compound, symmetry, system, functional, remark, formation energy with the Fermi level at midgap [eV]
CuAsO4, C2/m, "Mo on As's site, in equilibrium with the phases into which the crystal would decompose", r2SCAN+rVV10 with HSE06 band edges, further charges may be stable, 0.95
Cu2GeSe3, Cc, "Se on Ge's site, in the growth that favours it most", r2SCAN with HSE06 band edges, further charges may be stable, 3.20
CdCuAgSiSe₄, I4̄, "hydrogen in an interstitial position, growth conditions most conducive to defect formation", r2SCAN with HSE06 band edges, -, 1.57
ZnHg₂Te₃, Cc, "dysprosium dopant on a mercury site, 4a position (0, 0.08, 0), optimal growth conditions for forming this defect", r2SCAN+rVV10 with HSE06 band edges, -, 1.20